HISS predicts that ZrAuAg2 (I4/mmm, No. 139) has a volume of 18.3 Å³/atom.

rev-vdW-DF2 predicts that Hf2ZrN2 (C2/m, No. 12) has a volume of 14.1 Å³/atom.